Calculated properties

Calculations on H$_{6}$PdRb$_{2}$ (#225) (ε = +1.6% along [110], all other strain components zero) with r2SCAN meta-GGA yield a lowest optical phonon at the zone centre (negative if imaginary) of 73.56 cm⁻¹, a mean electronic relative permittivity of 2.637 and a long-wavelength refractive index (mean over directions) of 1.624.

Calculations on Ga$_{4}$InRhY (#123) with DFT (PBEsol) yield a volume of 18.5 Å³ per atom.

With DFT (PBEsol), we obtain for AuBaSi (#51) (at the lattice parameters of SrAuSi) a Drude plasma energy (mean over directions) of 3.866 eV and a resistivity times mean free path, ρλ (mean over directions) of 22.21 10⁻¹⁶ Ω m².

With r2SCAN meta-GGA, we obtain for NbV2Mo3 (C2/m) a density of states within about 0.2 eV of the Fermi level of 0.768 states/eV per atom.

With AM05, we obtain for Ag$_{2}$BiTe$_{4}$Y (#10) a volume of 28.1 Å³ per atom.

With rSCAN, we obtain for Sc2O2Se (P-3m1) (remark: doubtful: it includes the strain energy of another functional's geometry) an energy of formation of -3.24 eV per atom.

With optB88-vdW, we obtain for GaNb$_{2}$Ti (#131) a density of states within about 0.2 eV of the Fermi level of 1.369 states/eV per atom.

With DFT (PBEsol), we obtain for Si3CN4 (Pm) (remark: doubtful) a mean electronic relative permittivity of 5.786 and a long-wavelength refractive index (mean over directions) of 2.405.

Calculations on CuPt$_{2}$Y (#123) (at the lattice parameters of YPt$_{2}$Pd) with r2SCAN meta-GGA yield a mean distance to the nearest neighbour of 2.875 Å and a mean distance from the Cu site to its 12 nearest neighbours of 2.897 Å.

With r2SCAN meta-GGA, we obtain for C$_{4}$GeSi$_{3}$Ta$_{2}$ (#119) (-1.5% (110) biaxial strain) (remark: without LO-TO splitting) a top optical phonon of 748 cm⁻¹.

Calculations on CoCuGa$_{2}$Ni (#156) with AM05 yield a density of states within about 0.2 eV of the Fermi level of 0.613 states/eV per atom.

Calculations on AsBrTe (#186) with rev-vdW-DF2 yield a mean electron mass of 0.23 electron masses.

Calculations on SSe$_{2}$TeZr$_{2}$ (#8) (uniaxial strain ε = -1% along [010]) with r²SCAN+D3(BJ) yield a density of states within about 0.2 eV of the Fermi level of 0.070 states/eV per atom, an energy relative to the unstrained cell of 0.884 meV/atom and a uniaxial stress, positive in tension of -0.992 GPa.

With DFT-LDA, we obtain for OSrTeZn (#186) a hole mass (harmonic mean over directions) of 0.295 m_e.

With DFT (PBEsol), we obtain for B2 CoTi (+3% (110) biaxial strain) a lowest optical phonon at the zone centre (negative if imaginary) of 208.2 cm⁻¹.

Calculations on antiperovskite Mg$_{3}$NSb (at a pressure of 6 GPa) with DFT (PBEsol) (remark: without LO-TO splitting) yield a top optical phonon of 517 cm⁻¹.